DFT results

Crystal & Symmetry & Functional & Remark & Enthalpy of mixing ΔH$_{mix}$ from the C2/m end members Ba$_{3}$Mg$_{2}$As$_{4}$ and Sr$_{3}$Mg$_{2}$As$_{4}$ [meV per atom] \\
\hline
BaSr$_{2}$Mg$_{2}$As$_{4}$ & C2/m & HSE06 hybrid DFT & doubtful: it includes the strain energy of another functional's geometry & 20.90 \\
Ba$_{2}$SrMg$_{2}$As$_{4}$ & C2/m & r2SCAN meta-GGA & - & -13.01 \\